Simulation summary

## Pb2Hf7O16 (space group R-3)
DD-r2SCANH results
calculated minimum direct energy gap: 5.460 eV

## Cd4Te3Se (space group P-43m), +0.8% biaxial strain in the (001) plane
B3LYP results
calculated minimum direct energy gap: 1.611 eV

## Mg2Cd2ZnSe5 (space group Imm2)
r2SCAN results
calculated minimum direct energy gap: 1.903 eV

## Ti2Fe2Rh2GaAl (space group P-4m2), +4.5% shear strain between [100] and [001]
HISS results
calculated minimum direct energy gap: 1.370 eV
energy relative to the unstrained structure: 14.02 meV/atom
shearing stress (τ): 7.921 GPa